Calculated properties

Compound, Symmetry, System, Functional, Remark, HCOO adsorption energy (r2SCAN) [eV]
NiCu2In6, P-3m1, slab: large, DFT-r2SCAN, -, -1.51
Ag2 Cs1 Te2, I4/mmm, slab: large, DFT-r2SCAN, −0.52 eV on another face, -0.78